First-principles data

We ran LDA on a (111) thin film of Ag (≈9 Å thick, Ag → Cu substitution at the outermost Ag sites) and found that its DOS near EF (about ±0.2 eV) is 0.302 states/eV per atom.
We ran LDA on the Al(001) surface (thickness t = 12.1 Å) and found that its DOS near EF (about ±0.2 eV) is 0.419 states/eV per atom.
We ran r²SCAN on the Ti₅CN₄(010) surface (Immm) (thickness t = 6.4 Å) and found that its DOS near EF (about ±0.2 eV) is 0.359 states/eV per atom.
We ran LDA on a (001) thin film of MnP (approximately 9 Å thick) (remark: doubtful: a missing or small moment may come from starting with too little spin, or none) and found that its DOS near EF (about ±0.2 eV) is 1.291 states/eV per atom.